First-principles data

Crystal & Space group & Case & Functional & Remark & Result & lab value \\
\hline
cubic GaSb & - & (110)-plane biaxial strain: +1.6% & LDA & - & density ρ 5.593 g/cm^3; average distance from each atom to its closest neighbor 2.635 Å; distance from antimony to the closest atom in its first coordination shell 2.635 Å; longest Sb–neighbour distance in the first coordination sphere 2.652 Å; ε$_{⊥}$ (normal to the (110) plane) -0.832 % & unstrained GaSb (F-43m): density = 5.6137 g/cm³ (single crystal, 298 K) \\
Ti$_{4}$IrNi$_{3}$ & P4/mmm & - & MACE-MPA-0 (machine-learned potential) & - & volume 14.1 Å³ per atom & - \\
Pb2HfRuO6 & I4/m & +2.4% biaxial strain in the (110) plane & PBEsol & - & volume 13.3 Å³ per atom & - \\
Hf2Cd & I4/mmm & - & r2SCAN & - & volume 21.6 Å³ per atom & - \\
ZrTiSi$_{4}$ & Amm2 & - & PBE & - & longest Ti–neighbour distance in the first coordination sphere 2.798 Å & - \\
Sr2InTaO6 & P4/mmm & - & SevenNet-0+D3(BJ) (machine-learned potential) & - & wavenumber of the lowest-lying optical phonon at the Brillouin zone centre (negative if imaginary) -93.94 cm^-1 & - \\
In$_{2}$NSb & P3m1 & - & PBEsol & - & volume 22.4 Å³ per atom & - \\
TiMoSe$_{2}$S$_{2}$ & P$\bar{6}$m2 & (0001)-plane biaxial strain: -1% & GFN1-xTB (tight binding) & doubtful: it relaxed to a cell whose proportions differ from the given one's by over 8% & calculated energy gap 0.25 eV & - \\